DFT results

crystal  symmetry  case  functional  remark  result
Bi3SbTe6  No. 166  (0001) surface plane  r²SCAN+rVV10  -  IP 5.51 eV
Cd3Te2S  P3m1  Ga on Cd's site  a hydrogen-like model (on r²SCAN+rVV10's band mass)  a hydrogen-like estimate  donor ionisation energy (EC − ED) 0.02 eV; deepest defect level measured from the nearest band edge 0.02 eV
In2(N2H6)F8·2H2O  No. 2  -  DD-r²SCANH with spin-orbit coupling  -  bandgap difference (lowest direct − fundamental, DD-r2SCANH) 0.06 eV
CoPt4  No. 139  (103) surface plane  r2SCAN  -  WF 5.23 eV
Tl3PbBi  No. 12  (100) surface plane  r²SCAN+rVV10  -  surface formation energy 0.44 J m⁻²
PrIrCl  No. 166  -  r²SCAN+D4  -  incompressibility 44 GPa
Li13P4N10Br3  No. 225  -  a calculation of effective masses (r²SCAN on HSE06's structure, without spin-orbit coupling)  -  energy of the lowest opposite-spin conduction state above the conduction band minimum 0.00 eV; energy of the next band above the CBM at the same k-point, relative to the CBM 1.09 eV; minimum splitting between the top two valence bands near the VBM 0.08 eV; smallest principal effective mass of holes 3.57 mₑ; effective hole mass mh* along the direction of largest mass 3.57 mₑ; absolute VBM offset between spin channels 0.00 eV
SrMg2N2  No. 164  -  derived from HSE06, and from the study of doping limits (r²SCAN, against HSE06's band edges)  -  energy span from the hole-doping limit to the electron-doping limit 2.31 eV
trilithium hexafluorogallate  No. 146  -  HSE06  -  theoretical min. direct gap 9.46 eV
In2Te5O13  No. 2  -  r²SCAN+rVV10  -  incompressibility 52 GPa
orthorhombic tricopper germanide  -  -  PBEsol  -  G-modulus 52 GPa; elastic modulus (E) 139 GPa
CsSb2S4  No. 2  (10-1) surface plane  r²SCAN+rVV10  -  IP 4.26 eV
Ca3Ga2O6  No. 14  -  HSE06  -  theoretical min. direct gap 4.79 eV
Nb3B2  No. 127  -  r2SCAN  -  G-modulus 178 GPa; elastic modulus (E) 429 GPa
Sc6Se5S  No. 12  -  r2SCAN  -  G-modulus 51 GPa; elastic modulus (E) 128 GPa
Ti3Pt  Pm-3n  -  r²SCAN+rVV10  -  density ρ 8.90 g/cm3; E_compound − E_competing phases -116 meV/atom; cohesive energy of the solid 5.91 eV per atom; DOS at EF 0.71 per eV per atom
9R-barium metasilicate  -  lithium interstitial (Li_i)  r²SCAN, against HSE06's band edges  -  donor ionisation energy (EC − ED) 1.40 eV; acceptor level above the VBM 3.91 eV; deepest defect level measured from the nearest band edge 1.40 eV
Al3O3N  R-3m  interstitial B  r2SCAN  -  Eb of one added B atom -6.60 eV; relaxation volume of one B interstitial 16.8 Å³; total magnetic moment of the cell with one extra B atom relative to the pristine cell 1 Bohr magnetons
Sr9Sn3O2  No. 164  copper interstitial (Cu_i)  a hydrogen-like model (on r²SCAN's band mass)  a hydrogen-like estimate  donor ionisation energy (EC − ED) 0.00 eV; deepest defect level measured from the nearest band edge 0.00 eV
Cu2ZnGeSe2S2  Pmn21  -  r2SCAN  -  formation enthalpy -0.50 eV per atom
KNaGdNbO5  No. 129  (101) surface plane  r2SCAN  may be polar  surface formation energy 1.03 J m⁻²
alpha-sodium metaaluminate  No. 166  -  r²SCAN+rVV10  -  total magnetic moment per atom 0.00 μ_B/atom
orthorhombic perovskite barium titanium oxide  -  cobalt interstitial (Co_i)  a hydrogen-like model (on r²SCAN's band mass)  a hydrogen-like estimate  donor ionisation energy (EC − ED) 0.00 eV
Ca2FeRuSi2  No. 115  neutral iron vacancy (V_Fe)  r²SCAN+rVV10  -  vacancy-induced change in total magnetic moment 2.08 Bohr magnetons